{"compound": "NiMoAl10", "space_group": "P312", "system": "-0.5% biaxial strain in the (0001) plane", "method": "GGA-PBE", "calculated electronic band gap [eV]": 0.00}
{"compound": "Ir₄SiPd", "space_group": "P6̄m2", "method": "GGA-PBE", "calculated electronic band gap [eV]": 0.00}
{"compound": "CsLiTa₂O₆", "space_group": "Fm3̄m", "method": "optB88-vdW", "calculated electronic band gap [eV]": 2.04}
{"compound": "BAlNAs", "space_group": "Pmc2₁", "method": "r2SCAN+D3(BJ)", "calculated electronic band gap [eV]": 0.44}
{"compound": "RbGeBrI₂", "space_group": "Cm", "system": "+2.4% uniaxial strain along [001]", "method": "GGA-PBEsol", "calculated electronic band gap [eV]": 0.80}
{"compound": "ordered Si₀.₅Ge₀.₅", "space_group": "P6̄m2", "method": "r²SCAN", "calculated electronic band gap [eV]": 0.56, "expt.": "Si0.5Ge0.5 (alloy, amorphous): optical gap = 1.45 eV (film, hydrogenated a-Si,Ge:H, about 50 at.% Ge, glow discharge, Tauc plot)"}
{"compound": "Ti₂CuAl₃", "space_group": "Cm", "system": "-0.75% biaxial strain in the (010) plane", "method": "r²SCAN", "calculated electronic band gap [eV]": 0.00}
{"compound": "La₄ZrSi₂O₁₂", "space_group": "R3̄", "system": "-2.4% biaxial strain in the (0001) plane, other dimensions held", "method": "HSE06@PBE", "calculated electronic band gap [eV]": 6.13}
{"compound": "Li₂MgMn₃O₈", "space_group": "R3̄m", "method": "HSE", "calculated electronic band gap [eV]": 3.42}
{"compound": "Sr₂OI₂", "space_group": "Cmmm", "method": "r²SCAN", "calculated electronic band gap [eV]": 2.91}
{"compound": "Y2InGaO6", "space_group": "P-6m2", "system": "at 16 GPa", "method": "GW (G0W0@PBE)", "calculated electronic band gap [eV]": 4.38}
{"compound": "Mn₆InGaC₂", "space_group": "P4/mmm", "system": "+1.5% biaxial strain in the (001) plane", "method": "AM05", "calculated electronic band gap [eV]": 0.00}